DFT results

LaOI on ZrSe3 / HSE06 with r2SCAN's spin-orbit shift / calculated bandgap of ZrSe₃ 1.22 eV / calculated bandgap of LaOI 4.50 eV